According to r2SCAN meta-GGA, S bound to the V vacancy in vanadium silicide VSi<sub>2</sub> (No. 180) (remark: not checked against measurements) has a log₁₀ c<sub>v</sub> for 50% S trapping at 100 °C (c<sub>v</sub> in vacancies per host atom) of -49.6, a log₁₀ c<sub>v</sub> for 50% S trapping at 400 °C (c<sub>v</sub> in vacancies per host atom) of -28.1 and a log₁₀ c<sub>v</sub> for 50% S trapping at 800 °C (c<sub>v</sub> in vacancies per host atom) of -18.1.